{"formula": "GaIr2Fe4Ge", "sg": "P-4m2", "xc": "DFT-r2SCAN", "DOS within ~0.2 eV of EF [states/eV per atom]": 0.570, "spin polarisation of the electronic states near the Fermi level [%]": -31.84, "polycrystalline shear modulus in the Voigt-Reuss-Hill approximation [GPa]": 57.56, "VRH-averaged elastic modulus E [GPa]": 157.8, "elastic modulus C11 [GPa]": 329.6, "elastic modulus C12 [GPa]": 88.13}